Calculated properties

| crystal | space group | system | theory | remark | result |
|---|---|---|---|---|---|
| gaseous Mo(iPrCp)H | - | name: hydrido(isopropylcyclopentadienyl)molybdenum | G0W0@ωB97X-D3(BJ)//ωB97X-D3(BJ) | not checked against measurements; a ground state's spin is unsure | binding energy of occupied level 25 (counted from the highest, with levels of like energy grouped) 22.6 eV; binding energy of occupied level 26 (counted from the highest, with levels of like energy grouped) 25.4 eV; binding energy of occupied level 27 (counted from the highest, with levels of like energy grouped) 27.1 eV |
| reaction Cu(hfac)(vtms)* → Cu(vtms)* + hfac* on Al-terminated θ-CuAl2(001) precovered with 5.5 C2H5 per nm² | - | 1.83 nm² cell, hfac: hexafluoroacetylacetonate, vtms: vinyltrimethylsilane, SiC5H12 | harmonic transition-state theory on rev-vdW-DF2 | this method missed its lab check on clean surfaces' barriers; the surface itself rearranges; the layer rearranges into a higher form than its reference, and a lower one may exist; any barrier to entering the layer is left out; no saddle was found on the path; may be too fast, as any rise to the separated fragments isn't counted | log10 of the reaction probability per collision from the gas (300 °C, if the layer doesn't block it) -10.1 |
| clean AlN(10-10) surface | - | ordered monolayer of the carboxylic acid C12H24O2 (R-COOH → RCOO* + H*, R = undecyl, H* on a surface anion), 2.59 molecules per nm², 2 per cell | BEEF-vdW on rev-vdW-DF2 geometries | not checked against measurements | reaction energy per molecule (from the uncoated surface and the gas, negative if favourable) -5.03 eV |
| a single Ir adatom on monolayer h-BN | - | - | transition-state theory on HSE06//r2SCAN+rVV10 with r2SCAN+rVV10's prefactor | the same calculation in r2SCAN+rVV10 missed its lab check on barriers; functionals disagree on its spin | rate per path of hopping in the easiest direction (25 °C) 1.2e+11 s⁻¹ |
| In-Ga-O in the amorphous phase (In:Ga at. ratio 1:1) | - | O atom (bonded to 1 In and 2 Ga; 3.56 Å from the defect) at an O vacancy (charge 0; the missing O was bonded to 1 In and 2 Ga; nearest metals Ga at 1.5 Å, In at 1.6 Å, Ga at 2.6 Å, Ga at 3.3 Å and In at 3.4 Å) | HSE06 on r2SCAN geometries | such values missed their lab check; a learned potential made the glass | quadrupole coupling C_Q of ¹⁷O 5.48 MHz |
| beta-silicon nitride | - | Rh interstitial (Rh_i), charge 0, spin 1/2, about C1 symmetry, nucleus: Rh with 4 N at 2.38 to 2.58 Å and 2 Si at 2.52 to 2.72 Å, part of the defect and with the most spin | DFT-HSE06 | - | net spin on the atom (in its Voronoi cell) 0.881 electrons; net s spin on the atom (in its PAW sphere) -0.001 electrons; net p spin on the atom (in its PAW sphere) 0.001 electrons; net d spin on the atom (in its PAW sphere) 0.846 electrons |
| first transition state in the aqueous cleavage of the Ga-O bond of Ga(OH)2(H2O)-OSn(OH)3 (a cluster model of an oxide of In, Ga, Zn or Sn, such as IGZO or ITO) by HF | - | 3 further explicit waters, etchant at 1 mol/L, a path on which the metal first binds the new group; at this point: Ga-F forms and 3 H transfers | B3LYP-D4/C-PCM | - | Ga-O distance (bond to the leaving group) 1.940 Å; magnitude of the imaginary frequency 114 cm-1; Ga-F distance (forming bond) 2.383 Å; angle between the forming bond and the bond to the leaving group 79 degrees |
| Co at the coincidence interface of Rh(111) with two sheets of graphene | - | one solute atom per 0.81 nm², matched at 13:16 surface cells, rotated by 13.9°, graphene strained by -1.6% and -1.6% | r2SCAN+rVV10 | not checked against measurements; an idealized interface, with no sites tried inside the graphene; the host has moments that may be an artifact | free-surface segregation energy from a substitutional site in bulk Rh (negative if bound) (solute on the graphene fracture surface) 3.88 eV |
| (001) SnF4 surface | - | ligand transfer F* + Hacac → acac* + HF, which hands acac to a top Sn atom (originally bonded to 6 F), 1.65 nm² cell | rev-vdW-DF2//r2SCAN+rVV10 | not checked against measurements | adsorption energy before reaction (negative if bound) -1.53 eV; reaction energy (from the separated reactants to the separated products) -0.54 eV |
| hydroxylated α-cristobalite SiO2(101) (single silanols, 4.9 OH/nm²) | - | band of the bend of OH bonded to Al and Hf (one mode per cell) at the reacting site after the step Hf-O-H* + AlMe3 → Hf-O-AlMe2* + CH4 (earlier: HfCl4 binds at O-H and loses Cl as HCl, then H2O replaces the grafted group's Cl with OH, releasing HCl (three times)), 1.6 nm² cell | r2SCAN+rVV10 | not checked against measurements; the product may have lower forms | infrared intensity (per cell, field normal to the surface) 110 km/mol |
| P21/c HfO2 with 6.25% La on the cation sublattice, 1.56% compensating vacancies on the O sublattice and sequential dopant filling of adjacent (010) cation planes (indexed in the polar cell) | - | stress-free, Hf30La2O63 cell | r2SCAN+rVV10 | not checked against measurements | mean optical permittivity 4.58 |
| interstitial N near the interface of SiO2 on Si3N4 | - | 1.7 Å into the amorphous SiO2 from interface 1, bonded to 3 Si at charge +1, bonded to 2 Si at charge -3 | DFT-HSE06 | one site in one model; the defect moves or rebonds away from this site; its depth differs with its charge; this method missed its lab check | isotropic N-14 hyperfine coupling of the atom with the most spin (charge state -2) 22.6 MHz |
| clean Ni(111) | - | ordered monolayer of the carboxylic acid C13H23F3O2 (R-COOH → RCOO* + ½ H2, R = 12,12,12-trifluorododecyl), 3.21 molecules per nm², 1 per cell | r2SCAN+rVV10 on rev-vdW-DF2 geometries | this kind of calculation missed its lab check; such changes were mostly too negative | change in work function on coating -0.42 eV |
| alpha-Al2O3 | R-3c | Hf on Al's site next to N on O's site, charge +1, spin 1/2, about C1 symmetry, nucleus: O with 3 Al at 1.85 to 2.02 Å and 1 Hf at 1.97 Å, 4.06 Å from the atom with the most spin | DFT-HSE06 | - | principal ¹⁷O hyperfine value (smallest in size) -1.83 MHz; principal ¹⁷O hyperfine value (middle in size) -1.95 MHz; principal ¹⁷O hyperfine value (largest in size) -10.7 MHz; core-polarization part of the isotropic ¹⁷O hyperfine coupling 2.32 MHz |
| cobalt (Co) | P63/mmc | unsupported Ø 1.34 nm nanowire with [0001] axial orientation, made, 54 atoms per repeat | r2SCAN on rescaled PBEsol geometries | a lower magnetic state may have been missed | largest atomic magnetic moment 1.98 μB; lowest atomic magnetic moment (negative if opposed to the largest) 1.78 μB; net sum of the atomic magnetic moments (per 54-atom cell) 101.1 μB |
| reaction Ni(iPr-amd)2* → Ni(iPr-amd)* + iPr-amd* on Al/Ni-terminated NiAl(110) precovered with 4.9 C2H5 per nm² | - | 1.64 nm² cell, iPr-amd: N,N'-diisopropylacetamidinate | r2SCAN+rVV10//rev-vdW-DF2 | the same calculation in rev-vdW-DF2 missed its lab check on clean surfaces' barriers; the barrier may be too high, as the path starts above the reactants' lowest state | activation barrier from the adsorbed reactant 2.98 eV; energy of the transition state relative to the gas-phase reactant 1.98 eV |